melt-quenched amorphous InGaZnO₄ (quench rate 270 K/ps), O atom (neighbours Ga at 1.86 Å (which has 5 O), Ga at 1.87 Å (3 O), Zn at 1.95 Å (5 O); 3.23 Å from the defect) at an O vacancy (charge 0; the missing O was bonded to 1 In, 2 Ga and 1 Zn; nearest metals Ga at 1.5 Å, Zn at 1.7 Å, Ga at 2.4 Å, In at 2.5 Å and In at 3.5 Å) by HSE06 ΔSCF on r2SCAN geometries (remark: not checked against measurements; a learned potential made the glass) => O 1s binding energy relative to the average for oxygen in the defect-free film 0.02 eV